Simulation summary

According to ωB97M-V//ωB97X-D3(BJ), the gas-phase ion-pair formation e⁻ + Ti(CH2SiMe3)Cl3 → Ti(CH2SiMe3)Cl2⁺ (rearranged) + Cl⁻ + e⁻ (remark: not checked against measurements) has a reaction threshold energy from thermochemistry at 0 K of 7.37 eV.
According to r2SCAN + dilute-defect thermodynamics, interstitial Al in Os2Al3 in I4/mmm (remark: not checked against measurements; a host atom left its site as it relaxed) has an effective E$_{f}$ of the defect in stoichiometric material at low T of 5.37 eV.
According to a collision-limit estimate on ωB97M(2)//PBE0-D3(BJ), the gas-phase reaction ZnCl2(NH2Me) → ZnCl2 + MeNH2 (remark: not checked against measurements) has a log10 of an upper bound on the high-pressure rate constant in s⁻¹ at 200 °C of 5.7, a log10 of an upper bound on the high-pressure rate constant in s⁻¹ at 300 °C of 7.5 and a log10 of an upper bound on the high-pressure rate constant in s⁻¹ at 400 °C of 8.9.
At the r2SCAN+rVV10 level, La-doped tetragonal (P42/nmc) Hf$_{0.5}$Zr$_{0.5}$O$_{2}$ with La on 6.25% of cation sites and compensating vacancies on 1.56% of O sites (clamped to the polar phase's (001) plane at -1% biaxial strain, in its own lowest orientation, one quasi-random Hf15Zr15La2O63 cell) (remark: not checked against measurements) shows a calculated band gap E$_{g}$ (counting any defect levels) of 4.41 eV.
At the r2SCAN on r2SCAN+rVV10 geometries level, a C atom (in C9H17N2Zr; bonded to H, 2 C and Zr; one of 5 alike) of reacted ZrCp(NMe2)3 (split into C9H17N2Zr (on Ir) and C2H6N (on Ir)) on pristine iridium (111) substrate (coverage 0.98 per nm²) (remark: other products may be lower) shows an initial-state Bader charge of C (no core hole) of -0.18 e and a range of initial-state C 1s core-level shifts among like atoms (max − min) of 0.26 eV.
According to r²SCAN, an O atom (bonded to 1 In and 3 Zn; 3.33 Å from the defect) at an O vacancy holding one H (charge +1; as H on metal; the missing O was bonded to 1 In and 2 Zn; nearest metals Zn at 2.0 Å, Zn at 2.2 Å, In at 2.5 Å, Zn at 3.0 Å and In at 3.1 Å) in amorphous phase of In-Ga-Zn-O with 2:1:3 cation stoichiometry (remark: such values missed their lab check; a learned potential made the glass) has a ¹⁷O C_Q of 1.91 MHz and an asymmetry η$_{Q}$ of the quadrupole coupling tensor of 0.03.
According to r2SCAN-D4/SMD//B3LYP-D4, the oxidation of the Ge-H bond in the SiGe cluster model GeH(SiH$_{3}$)(OH)-H by aqueous peracetic acid (3 further explicit waters, etchant at 1 mol/L, one-step oxidation) (remark: this method missed its lab check) has a reactant-complex free energy at 25 °C, referenced to the free reactants of 18.2 kJ/mol, a Gibbs energy of activation Δ‡G at 25 °C referenced to the separated reactants (Ge–O and H–O bond making, Ge–H and O–O bond breaking) of 57.2 kJ/mol and a relative Gibbs energy of the post-reaction complex (25 °C, separated reactants as zero) of -359.6 kJ/mol.
According to r2SCAN+SOC, orthorhombic YPdSi in Pmmn, orthorhombic (r2SCAN structure, axes a < c < b) has a ⟨v$_{F}$⟩ of 5.09 ×10⁵ m/s.
According to ωB97M-V/SMD//B3LYP-D4, the aqueous cleavage of the Si-N bond of Si(OH)3-NHSiH3 (a cluster model of silicon nitride) by NH2OH (by its O) (3 further explicit waters, etchant at 1 mol/L, associative path) (remark: this method missed its lab check) has a relative Gibbs energy of the post-reaction complex (25 °C, separated reactants as zero) of 0.8 kJ/mol.
At the RPBE+D4 level, Ru(0001) under a methylated silica monolayer that faces it with 2 metal-bound oxygens and 2 hydroxyl groups per Si8O12 cell (a model of a low-k dielectric) (remark: not checked against measurements; an idealized interface; its dispersion energy is unsure) shows an energy gained as the hydroxylated monolayer bonds to the metal and releases H2 (positive if favorable) of 0.606 J/m².
At the DD-RSH-CAM level, a bismuth dopant on a tungsten site (Bi$_\text{W}$) in 2H-WS$_{2}$ (remark: a lower state may be missing; this method missed its lab check) shows a maximum stable charge state of 0.00 e.
According to transition-state theory on r2SCAN+rVV10, the reaction SiH2Cl2(g) → SiH2Cl* + Cl* (dissociative adsorption) at the two atoms of one dimer (bare Si and bare Si) on hydrogen-covered Si(001)-(2×1) surface, apart from the reaction site, with one germanium atom directly underneath that site (2.36 nm² cell) (remark: this method missed its lab check on barriers) has a common logarithm of the barrier-crossing frequency per free site, in s⁻¹, from the gas at 1 Torr and 400 °C of 3.0, a common logarithm of the barrier-crossing frequency per free site, in s⁻¹, from the gas at 1 Torr and 600 °C of 2.7, a common logarithm of the barrier-crossing frequency per free site, in s⁻¹, from the gas at 1 Torr and 800 °C of 2.5, a common logarithm of the barrier-crossing frequency per free site, in s⁻¹, from the gas at 1 Torr and 1000 °C of 2.4, a log10[k(400 °C)/s⁻¹], starting from the adsorbed state of 11.3 and a log10[k(600 °C)/s⁻¹], starting from the adsorbed state of 11.4.
According to ωB97X-D3(BJ), gaseous Al(MeCp)Me2 (name: dimethyl(methylcyclopentadienyl)aluminium) has a net Hirshfeld charge on the Al atom of 0.49 e, a Hirshfeld (stockholder) charge of the MeCp moiety of -0.05 e and a net Hirshfeld charge of each methyl (CH3) ligand of -0.22 e.
At the r2SCAN-D4//ωB97X-D3(BJ) level, gaseous Zn(allyl)Me (name: (allyl)(methyl)zinc) (remark: not checked against measurements; the ion is at best metastable) shows an electron affinity (adiabatic) of -0.11 eV and a VDE (anion) of 0.52 eV.
According to r2SCAN+rVV10, the reaction O-H* + Zr(NMe2)4 → O-Zr(NMe2)3* + HNMe2 (first ligand exchange) on α-cristobalite SiO2(101) with 4.9 single silanols per nm² (1.63 nm² cell) has a Zr-O bond length of the newly formed bond in the product of 1.98 Å.
At the r2SCAN molecular dynamics level, one impact of a neutral 14.3 eV Xe atom on pristine platinum (111) surface (incident at 45° from the normal, on a line that passes 0.92 Å from Pt at the top and 1.05 Å from Pt at the top, slab at 0 K, at the moment of the greatest force on the projectile) (remark: one trajectory, not a mean) shows a F$_{projectile}$ of 28.7 eV/Å, a distance between the projectile and the nearest Pt atom of 1.95 Å, a projectile depth below the topmost host atom (negative if above) of -1.81 Å and a kinetic energy (KE) of the impinging particle of 5.71 eV.
According to scalar-relativistic r2SCAN, an isolated pair of neutral Mg and Ca atoms (lowest electronic state found, the interaction energy over the bare nuclei's repulsion) (remark: not checked against measurements) has a Coulomb screening function at an internuclear distance of 0.125 Å of 0.431, a Coulomb screening function at an internuclear distance of 0.15 Å of 0.377, a Coulomb screening function at an internuclear distance of 0.2 Å of 0.290, a Coulomb screening function at an internuclear distance of 0.25 Å of 0.227, a Coulomb screening function at an internuclear distance of 0.3 Å of 0.184 and a Coulomb screening function at an internuclear distance of 0.35 Å of 0.154.
According to RPBE//rev-vdW-DF2, the reaction cyclo[C(CHCH2)CHCHCHCH]* → cyclo[C(CHCH)CHCHCHCH]* + H* on Rh(211) has an E$_{a}$ from the adsorbed reactant of 0.96 eV.
According to ωB97M-V/SMD//B3LYP-D4, Ge-Ge scission by H2O(l) (Ge model cluster: GeF$_{3}$-GeH$_{3}$) (3 further explicit waters, in pure water, associative path) (remark: this method missed its lab check; the change with temperature is unreliable; ωB97M-V's barriers for Ge and SiGe are far above those from measured etch rates) has a ΔG‡ at 80 °C (maximum rise in G from the reactants or any prior minimum) of 200.0 kJ/mol, a log10 of the per-bond transition state theory rate in s⁻¹ at 80 °C in pure H2O of -16.7, a ΔG‡ at 160 °C (maximum rise in G from the reactants or any prior minimum) of 215.3 kJ/mol and a log10 of the per-bond transition state theory rate in s⁻¹ at 160 °C in pure H2O of -13.0.
At the scalar-relativistic CCSD(T) level, the Sc–Ga pair (neutral atoms, isolated) (lowest electronic state found, relative to the separate atoms) (remark: not checked against measurements) shows an interatomic potential at 1.1 Å of 64.65 eV, an interatomic potential at 1.2 Å of 42.43 eV, an interatomic potential at 1.3 Å of 28.10 eV, an interatomic potential at 1.4 Å of 18.83 eV, an interatomic potential at 1.5 Å of 12.76 eV and an interatomic potential at 1.6 Å of 8.715 eV.
At the PBE0-D3(BJ)/SMD//B3LYP-D4 level, the aqueous cleavage of the Si-O bond of Si(OSiH3)2(OH)-OSiH3 (a cluster model of SiO2) by water (helped by F⁻) (3 further explicit waters, etchant at 1 mol/L, associative path) (remark: this method missed its lab check; the change with temperature is unreliable) shows a log10 of the Eyring rate constant per bond (s⁻¹) at 80 °C and 1 M etchant of 0.4.
According to r2SCAN on HSE06 geometries, interstitial H next to interstitial O in β-Si3N4 in P63/m (charge 0, spin 1/2, about C1 symmetry, nucleus: O with 1 H at 0.97 Å, part of the defect and with the most spin) (remark: this charge is never the stable one) has an e²qQ/h for ¹⁷O of 10.3 MHz and an atomic spin population (Voronoi partitioning) of 0.561 electrons.
According to B2GP-PLYP-D3(BJ)//ωB97X-D3(BJ), the gas-phase dissociation nBuSH → nPr + CH2SH (parent molecule: 1-butanethiol) (remark: not checked against measurements) has a BDE at 0 K of 3.41 eV.
At the r2SCAN-D4//PBE0-D3(BJ) level, the gas-phase reaction AlH2Me → AlH + CH4 (remark: not checked against measurements) shows a one-step activation enthalpy at 298 K of 286.1 kJ/mol.
At the r²SCAN level, an In atom (bonded to 6 O; 3.93 Å from the defect) at an O vacancy holding one H (charge -1; as H on metal; the missing O was bonded to 1 In and 3 Zn; nearest metals In at 1.9 Å, Zn at 1.9 Å, Zn at 2.3 Å, Zn at 2.4 Å and Zn at 3.6 Å) in amorphous In-Zn oxide (In:Zn = 1:2) (remark: not checked against measurements; a learned potential made the glass; it may ionize in a larger cell; metals trap two of the electrons, and in HSE06 such forms are almost never as stable as charge +1; without the cell's charged background, about 0.2 eV higher per unit of positive charge; with the core hole its sign may differ) shows an initial-state In 1s core-level binding energy shift relative to the In average in the defect-free film of 0.18 eV and a ΔE$_{B}$(In 1s, initial state) with respect to the same site in the defect-free cell of 0.18 eV.
According to ωB97X-D3(BJ), the transition state of the gas-phase protolysis Rh(C2H4)2(acac) + HCl → Rh(C2H4)2Cl + Hacac (singlet path; Hacac: acetylacetone (enol), acac: acetylacetonate) has a distance between the Rh and O atoms of the bond being broken of 2.08 Å, a MBO(Rh–O) for the breaking bond of 0.51, a distance between the H and Cl atoms of the bond being broken of 1.53 Å, a MBO(H–Cl) for the breaking bond of 0.56, a length of the forming Rh–Cl bond of 2.77 Å and a Mayer bond order (MBO) of the Rh–Cl bond being formed of 0.34.
At the r²SCAN level, an O atom (bonded to 1 In, 1 Ga and 1 Zn; 3.18 Å from the defect) at an O vacancy (charge 0; the missing O was bonded to 2 Ga and 1 Zn; nearest metals Ga at 1.6 Å, Zn at 1.6 Å, Ga at 1.7 Å, Zn at 3.1 Å and In at 3.3 Å) in amorphous InGaZnO$_{4}$ (a-InGaZnO$_{4}$) (remark: not checked against measurements; a learned potential made the glass; with the core hole its sign may differ) shows an initial-state O 1s core-level binding energy shift relative to the O average in the defect-free film of -0.30 eV and a ΔE$_{B}$(O 1s, initial state) with respect to the same site in the defect-free cell of -0.03 eV.
According to r2SCAN+rVV10 on rev-vdW-DF2 geometries, an ordered monolayer of the phosphonic acid C18H39O3P (R-PO(OH)2 → RPO3H* + H*, R = octadecyl, H* on a surface anion) on clean α-Al$_{2}$O$_{3}$(0001) surface (remark: not checked against measurements; a small difference, which magnifies errors; at one density or more, protons moved, so the layer isn't quite the equation's product; at one density or more, includes a rearrangement of the surface) has a ΔE$_{rxn}$ per additional molecule for a coverage change from 2.56 to 3.41 nm⁻² (exothermic if negative) of -3.0 eV and a ΔE$_{rxn}$ per additional molecule for a coverage change from 3.41 to 5.11 nm⁻² (exothermic if negative) of -4.9 eV.
At the r2SCAN+rVV10 level, the reaction AsH3(g) → AsH2* + H* (dissociative adsorption; AsH2 goes to the Ga atom and H to the Ge atom) at the two atoms of one dimer (bare Ge and bare Ga) on clean Ge(001)-(2×1) surface (2.56 nm² cell) (remark: the adsorbed state is at another site) shows a change in activation energy on including ZPE, with the adsorbed state as the initial state of -0.11 eV and a ΔZPE_ads before reaction of 0.06 eV.
According to RPBE, a (22$\bar{4}$1) twin in TaN (WC prototype) (remark: not checked against measurements) has a σ$_{GB}$ (grain boundary energy) of 2.682 J/m².
According to harmonic transition-state theory on r2SCAN+rVV10//rev-vdW-DF2, SiClF$_{3}$* → SiF$_{3}$* + Cl* on Co/Si-terminated CoSi(100) (remark: the same calculation in rev-vdW-DF2 missed its lab check on barriers; DFT didn't follow the whole path; the slab's lower magnetic state isn't used) has a log10 of the rate constant of the forward reaction in s⁻¹ at 200 °C of 7.5, a log10 of the rate constant of the forward reaction in s⁻¹ at 300 °C of 8.3, a log10 of the rate constant of the forward reaction in s⁻¹ at 400 °C of 8.9, a log10 of the reverse rate constant in s⁻¹ at 300 °C, per site at unit coverages of -0.4 and a log10 of the reactive sticking probability at 300 °C of -3.3.
According to r2SCAN with HSE06 band edges, Mg on C's site in C in Fd-3m (remark: such peaks were too low in GaN) has a PL peak position for radiative electron capture by the 0 charge state of 3.01 eV.